{"compound": "MgGa2", "space_group": "I4/mmm", "system": "indium on the magnesium site, on 1 of 9 sublattice sites", "method": "DFT-HSE06", "substitution energy [eV]": 0.38}
{"compound": "tetradymite-type Sb2SeTe2", "system": "germanium on the antimony site, on 1 of 14 sublattice sites", "method": "rVV10", "substitution energy [eV]": 0.33}
{"compound": "α′-Ga2S3", "space_group": "Cc", "system": "antimony on the sulfur site (site 1 of 3), on 1 of 24 sublattice sites", "method": "PET-OMat-S+D3(BJ) (machine-learned potential)", "substitution energy [eV]": 2.49}
{"compound": "Ti3Cu4Al", "space_group": "Pmm2", "system": "Ge substituting for Al, 1 in 4", "method": "PET-OMat-S (machine-learned potential)", "substitution energy [eV]": 0.14}
{"compound": "Mg4AuSn", "space_group": "R-3m", "system": "zinc on the magnesium site (10-fold site), on 1 of 16 sublattice sites", "method": "DFT-PBEsol", "substitution energy [eV]": 0.49}
{"compound": "ZrPtS2Se2", "space_group": "P-3m1", "system": "arsenic on the selenium site, on 1 of 8 sublattice sites", "method": "r2SCAN+D3(BJ)+SOC", "remark": "doubtful: it includes the strain energy of another functional's geometry", "substitution energy [eV]": 0.92}
{"compound": "Zr2Pd4ZnAl", "space_group": "P-3m1", "system": "indium on the palladium site (next to 4 Pd, 3 Zn and 4 Zr), on 1 of 16 sublattice sites", "method": "DFT-HSE06", "substitution energy [eV]": 1.04}
{"compound": "TiNbGaAl", "space_group": "Pmmm", "system": "manganese on the titanium site, on 1 of 8 sublattice sites", "method": "DFT-PBEsol", "substitution energy [eV]": 1.09}
{"compound": "Sc7Cl12", "space_group": "R-3", "system": "indium on the scandium site (6-fold site), on 1 of 14 sublattice sites", "method": "SevenNet-0 (machine-learned potential)", "substitution energy [eV]": 1.73}
{"compound": "Li4CuNBr2", "space_group": "Immm", "system": "sulfur on the bromine site, on 1 of 10 sublattice sites", "method": "DFT-PBEsol", "substitution energy [eV]": 0.48}
{"compound": "Cr3Si-type Nb3Si", "system": "magnesium on the niobium site, on 1 of 24 sublattice sites", "method": "DFT-PBEsol", "substitution energy [eV]": 0.97}
{"compound": "Ta2Si", "space_group": "I4/mcm", "system": "Zn substituting for Si, 1 in 8", "method": "PET-OMat-S (machine-learned potential)", "substitution energy [eV]": 1.66}
{"compound": "Cu9SbAs2S12", "space_group": "I-42m", "system": "germanium on the arsenic site, on 1 of 4 sublattice sites", "method": "DFT-r2SCAN", "substitution energy [eV]": -1.24}
{"compound": "Ga3Al4P7", "space_group": "Imm2", "system": "In substituting for Al (site 1 of 2), 1 in 8", "method": "DFT-HSE06", "remark": "doubtful: it includes the strain energy of another functional's geometry", "substitution energy [eV]": 0.91}
{"compound": "CoGaGe", "space_group": "P4/nmm", "system": "Au substituting for Co, 1 in 8", "method": "DFT-PBEsol", "substitution energy [eV]": 1.53}
{"compound": "TiRhCuAl", "space_group": "F-43m", "system": "silicon on the aluminum site, on 1 of 8 sublattice sites", "method": "DFT-PBEsol", "substitution energy [eV]": 0.06}
{"compound": "Ga2AlN3", "space_group": "P31m", "system": "tin on the gallium site (site 1 of 2), on 1 of 12 sublattice sites", "method": "SCAN+rVV10", "remark": "doubtful: it includes the strain energy of another functional's geometry", "substitution energy [eV]": 3.75}
{"compound": "AgSn2As3", "space_group": "Cc", "system": "aluminum on the tin site (site 2 of 2), on 1 of 12 sublattice sites", "method": "TM", "remark": "doubtful: it includes the strain energy of another functional's geometry", "substitution energy [eV]": -0.37}
{"compound": "ordered Sn0.1875Ge0.8125", "space_group": "Cm", "system": "indium on the tin site (site 1 of 3), on 1 of 6 sublattice sites", "method": "DFT-r2SCAN", "substitution energy [eV]": 0.26}
{"compound": "ordered VPtS1.5Se2.5", "space_group": "P1", "system": "chromium on the vanadium site (next to 3 S and 3 Se), on 1 of 4 sublattice sites", "method": "rVV10", "substitution energy [eV]": 0.54}
{"compound": "MoAl5", "space_group": "C2/c", "system": "silicon on the molybdenum site, on 1 of 6 sublattice sites", "method": "r2SCAN+D3(BJ)", "substitution energy [eV]": 3.64}
{"compound": "Ta2Ti3C5", "space_group": "R-3m", "system": "germanium on the carbon site (next to 6 Ti), on 1 of 20 sublattice sites", "method": "DFT-r2SCAN", "substitution energy [eV]": 3.57}
{"compound": "YAu8Al2", "space_group": "C2/m", "system": "lanthanum on the yttrium site, on 1 of 4 sublattice sites", "method": "BLYP", "remark": "doubtful: it includes the strain energy of another functional's geometry", "substitution energy [eV]": 0.07}
{"compound": "WC-type NbN", "system": "germanium on the niobium site, on 1 of 18 sublattice sites", "method": "BEEF-vdW", "substitution energy [eV]": 4.51}
{"compound": "NbPtSi", "space_group": "Pnma", "system": "silver on the platinum site, on 1 of 8 sublattice sites", "method": "DFT-r2SCAN", "substitution energy [eV]": 2.25}
{"compound": "BaYAgTe3", "space_group": "Cmcm", "system": "arsenic on the tellurium site (3-fold site), on 1 of 18 sublattice sites", "method": "DFT-r2SCAN", "remark": "doubtful", "substitution energy [eV]": 1.70}
{"compound": "TaMoSi", "space_group": "P-62m", "system": "arsenic on the silicon site (6-fold site), on 1 of 9 sublattice sites", "method": "mBEEF", "remark": "doubtful: it includes the strain energy of another functional's geometry", "substitution energy [eV]": 0.33}
{"compound": "Al6NAsSb4", "space_group": "C2", "system": "bismuth on the antimony site (site 1 of 4), on 1 of 16 sublattice sites", "method": "DFT-PBEsol", "substitution energy [eV]": 0.64}
{"compound": "Cu2ZnSiS4", "space_group": "Pmn21", "system": "Pd substituting for Zn, 1 in 4", "method": "r2SCAN+SOC", "remark": "doubtful: it includes the strain energy of another functional's geometry", "substitution energy [eV]": 2.05}
{"compound": "Ba2ZnO3", "space_group": "C2/c", "system": "iron on the zinc site, on 1 of 4 sublattice sites", "method": "TM", "remark": "doubtful: it includes the strain energy of another functional's geometry", "substitution energy [eV]": 0.89}
{"compound": "Ti5S4", "space_group": "I4/m", "system": "Cl substituting for S, 1 in 12", "method": "DFT-r2SCAN", "substitution energy [eV]": 1.23}
{"compound": "HfSn4SSe9", "system": "Cl substituting for Se (site 2 of 9) in a sheet, 1 in 18", "method": "mBEEF", "remark": "doubtful: it includes the strain energy of another functional's geometry", "substitution energy [eV]": -1.16}